DFT results

Calculations on cubic Sr7CaTi8O24 (space group Pm-3m) (-0.5% biaxial strain in the (111) plane) with PBE yield an a-axis length of 7.851 Å, a ρ_calc of 4.874 g/cm3, a mean NN distance of 2.120 Å, a shortest Sr nearest-neighbour distance of 2.760 Å, a maximum first-shell bond length around strontium of 2.804 Å and a strain along the (111) plane normal of 0.319 %.